DFT results

C2 La3 Si2 (I4/mmm), (100)-oriented surface, 7.6 Å thin film | HSE06 hybrid DFT | workfunction: 3.0 eV
Ga5AlN6 (Pmm2), neutral O interstitial, 48-atom cell, from the pure elements | DFT (PBEsol) | energy of formation: 1.6 eV
Fe1 Sc5 (C2/m), (100)-oriented surface, 5.1 Å thin film | r2SCAN meta-GGA | surface energy σ: 1.1 J/m²
F1 H2 K3 (Immm), (100)-oriented surface, 5.8 Å thin film | DFT-LDA | theoretical energy gap: 2.6 eV